First-principles data

[transition-state theory on rev-vdW-DF2//r2SCAN+rVV10] a-SiO₂ with an OH site density of 4.1 sites/nm², reaction O-H* + Hf(MeCp)2Me(OMe) → O-Hf(MeCp)2(OMe)* + CH4 (Hf(MeCp)2Me(OMe) = methoxo(methyl)bis(methylcyclopentadienyl)hafnium) at a full inhibitor layer of butylphosphonic acid (bound by BuPO3H2 + OH* → PC4H10O3* + H2O; 3.4 per nm²), in-plane cell area 1.45 nm², pressure of the gas 10 Pa (remark: not checked against measurements; from a constrained structure, not a true saddle; one patch of a glass that a learned potential made; the slab has a lower form; with estimated vibrations): log10 of the forward rate constant from the adsorbed state (s⁻¹) at 250 °C = -34.8
[transition-state theory on rev-vdW-DF2//r2SCAN+rVV10] NH₂/NH-terminated amorphous Si₃N₄ (4.3 NH₂/nm², 4.3 NH/nm²), reaction [C4H7O2]* + HfCl4 → Cl* + [C4H7O2]HfCl3 at a full inhibitor layer of butanoic acid (bound by nPrCOOH + NH2* → C4H7O2* + NH3; 4.3 per nm²), in-plane cell area 1.16 nm², pressure of the gas 10 Pa (remark: not checked against measurements; a higher saddle may lie on the way; an unconfirmed saddle; its edge-sharing tetrahedra may be unusually reactive; one patch of a glass that a learned potential made; the slab has a lower form; with estimated vibrations): log10 of the forward rate constant from the adsorbed state (s⁻¹) at 250 °C = -14.5